According to ωB97M-V/SMD//B3LYP-D4, the aqueous cleavage of the Si-Si bond of Si(OH)2-Si on an edge of a ten-atom cage cut from silicon and capped with H, as on a (100) face (a cluster model of silicon) by OH⁻ with N(CH3)4⁺ (3 further explicit waters, etchant at 1 mol/L, its parts already together, associative path) (remark: this method missed its lab check) has a gas-phase electronic term ΔE‡_gas of the Gibbs energy of activation at 25 °C of 61.8 kJ mol⁻¹, a continuum solvation component of the Gibbs free energy barrier at 25 °C of -5.6 kJ mol⁻¹, a ΔZPE‡ at 25 °C of -3.6 kJ mol⁻¹, a thermal enthalpy contribution to ΔG‡ at 25 °C of -2.1 kJ mol⁻¹ and an entropic contribution (−TΔS‡) to the Gibbs free energy of activation at 25 °C of 5.8 kJ mol⁻¹.

According to ωB97M-V/SMD//B3LYP-D4, HCl-assisted aqueous H2O2 oxidation of Si-H in the Si(SiH3)2(OH)-H model cluster of silicon (3 more explicit waters, c(etchant) = 1 mol/L, etchant preassembled, oxidation in multiple steps) (remark: this method missed its lab check) has a Gibbs energy ΔG of the post-reactive complex relative to the reactants at infinite separation (25 °C) of -428.6 kJ mol⁻¹.